According to rev-vdW-DF2, SnSiC2 (P-3m1) has a volume of 13.7 Å³ per atom.